Computed values

Q: What does HSE06 give for Ge on Al's site next to interstitial H in wurtzite AlN (space group P63mc) (charge +1, spin 1/2, about Cs symmetry, nucleus: Al with 4 N at 1.87 to 1.92 Å, 4.04 Å from the atom with the most spin, mean of 2 alike) (remark: this charge is never the stable one; the isotropic part lacks core polarization)?
A: The ²⁷Al isotropic hyperfine coupling constant is 16.6 MHz and the ²⁷Al anisotropic hyperfine constant b (A∥ = a + 2b) is 1.91 MHz.